Computed values

According to r²SCAN+rVV10, the (100) surface of Na(CH4ON2)Cl·H2O (space group C2) (ending in H over H and N, from the bulk band edges) has an electron affinity of 0.1 eV.

At the HSE06 level, a Zn2OSe(101) slab (space group I-42d, no. 122) (outermost layer half a layer of Zn, subsurface Se, from the bulk band edges) shows an ionization potential of 6.4 eV.

At the r2SCAN level, N on Te's site next to a vacancy of Te in ZnTe (space group F-43m) (remark: N_Te–v_Te can rearrange into a lower defect; v_Te can rearrange into a lower defect) shows a binding energy (positive if they attract) (N_Te(-1) + v_Te(+2) → N_Te–v_Te(+1)) of 0.80 eV.

According to r2SCAN, the (110) surface of Co7Ga (space group Fm-3m) (ending in half a plane of Co over Co3Ga) has a moment within spheres of topmost atoms (Co) of 2.01 μB.

According to r2SCAN, a Rb2In3(101) slab (space group I4/mmm, no. 139) (outermost layer Rb, subsurface In, from the bulk band edges) has an ionization potential of 2.2 eV.

According to r2SCAN, a NbRh2(001) slab (space group Cmmm, no. 65) (outermost layer Nb2Rh, subsurface 3 Rh) has a work function of 4.6 eV.

At the HSE06 level, a Sr2TmSbO6(001) slab (space group P2_1/c, no. 14) (outermost layer 2 O, subsurface TmSb, from the bulk band edges) (remark: 4f levels left out) shows an ionization potential of 6.6 eV.

According to r²SCAN with HSE06 band edges, a N_{O} center in high-temperature clinoenstatite (magnesium metasilicate) (space group C2/c, no. 15) (site 8f at 0.15 0.47 0.88, in the growth that favours it most) has a formation energy with Fermi level at valence band top (charge +1) of 1.25 eV, a formation energy with Fermi level at valence band top (charge 0) of 2.20 eV and a formation energy with Fermi level at valence band top (charge -1) of 4.98 eV.